Calculated properties

NiAs-type scandium monotelluride, uniaxial strain ∥ [0001]: -2.4% | DFT (PBEsol) | cell length a: 4.090 Å | lattice parameter c: 6.773 Å | crystal density: 5.841 g/cc | nearest-neighbor distance averaged over all atoms: 2.906 Å | distance from tellurium to the closest atom in its first coordination shell: 2.906 Å | longest Te–neighbour distance in the first coordination sphere: 2.906 Å [lab value: unstrained ScTe (NiAs type, P63/mmc): a = 4.12, c = 6.748 Å (298 K); unstrained ScTe (hexagonal, P63/mmc): density = 5.65 g/cm³ (298 K)]
ordered Mg0.5Zn0.5Se (R-3m, #166), (0001)-plane biaxial strain: +2% | DFT (PBEsol) | cell length a: 3.869 Å | lattice parameter c: 18.34 Å | crystal density: 5.188 g/cc | nearest-neighbor distance averaged over all atoms: 2.689 Å | distance from magnesium to the closest atom in its first coordination shell: 2.744 Å | longest Mg–neighbour distance in the first coordination sphere: 2.744 Å